{"formula": "Zr3Si3N8", "sg": "Pm", "xc": "DFT-LDA", "volume per atom [A^3/atom]": 13.2}
{"formula": "SrPbTi2O6", "sg": "P4mm", "xc": "DFT (PBE)", "volume per atom [A^3/atom]": 12.9}